Cs3RbSn4Bi4 (space group Cm), -1.5% uniaxial strain along [001] by DFT (PBEsol) → strain energy 0.761 meV per atom, applied uniaxial stress (σ > 0 for tension) -0.387 GPa
Ni2Ag2In5Bi (space group P3m1), under 2 GPa by r2SCAN meta-GGA (remark: doubtful) → density of states within about 0.2 eV of the Fermi energy 0.447 states/eV per atom
Al (space group P6/mmm) by r2SCAN meta-GGA → density ρ 2.728 g cm⁻³, average distance from each atom to its closest neighbor 2.667 Å, a-axis lattice constant 4.556 Å, lattice parameter c 2.741 Å, Al-site bond distance averaged over the first neighbor shell 2.873 Å; vs experiment: Al (fcc, Fm-3m): density = 2.71 g/cm³ (293 K)
CoNi3 (space group I4/mmm) by SevenNet-l3i5 (machine-learned potential) → C44 144.9 GPa, Poisson's ratio (Hill) 0.309, speed of sound (longitudinal, polycrystalline) 6.430 km/s, aggregate shear-wave velocity V_S 3.378 km/s, θ_D from elastic constants 508.3 K
Pb3SnSe3Te (space group Amm2) by TASK → strong optical absorption onset E_onset at 10 μm⁻¹ 1.828 eV, R(589 nm) 46.68 %, real part of the complex refractive index at 589 nm 5.044, extinction coefficient at 589 nm 1.145, real part of the complex refractive index at 193 nm 0.676, extinction coefficient at 193 nm 1.628
Ba2HFBr2 (space group P-4m2) by DFT (PBEsol) → C13 30.21 GPa, C33 49.20 GPa, C44 19.17 GPa, Poisson's ratio (Hill) 0.294, speed of sound (longitudinal, polycrystalline) 3.510 km/s, aggregate shear-wave velocity V_S 1.897 km/s
CoCu4Al2 (space group I4mm) by MACE-MPA-0 (machine-learned potential) → mean atomic volume 12.8 Å^3/atom
Ag2Te3 (space group Immm) by HSE06 hybrid DFT → theoretical band gap E_g 0.00 eV
C10H18Br2N4S2Sn (space group P-1), at 1.5 GPa by PET-OMAD-S+D3(BJ) (machine-learned potential) (remark: without LO-TO splitting) → highest-frequency Γ mode without LO–TO splitting 3201 cm-1
SrIn (space group P63/mmc) by MS1 → energy relative to the R-3m phase 19.76 meV per atom
Ti2CoAl3 (space group Cmmm) by SOGGA11 → magnetization M 0.17 Bohr magnetons per atom
A15 V3Co, -1% (110) biaxial strain by DFT (PBEsol) → density of states within about 0.2 eV of the Fermi energy 0.769 states/eV per atom, strain energy 3.179 meV per atom, mean in-plane stress (negative in compression) -4.257 GPa
Ag3SbO4 (space group P-43n) by r2SCAN meta-GGA → density of states within about 0.4 eV of the Fermi energy 0.387 states/eV per atom
ordered Ga0.875Al0.125Te0.125Se0.875 (space group P3m1), under 4 GPa by rev-vdW-DF2 → theoretical band gap E_g 0.40 eV
GaAl4BP6 (space group Cm) by MS0 (remark: doubtful: it includes the strain energy of another functional's geometry) → ΔE_f -0.58 eV/atom
ZnGeO3 (space group P21/m) by SCAN+rVV10 (remark: doubtful) → direction-averaged hole mass m_h (harmonic mean) 2.101 m_0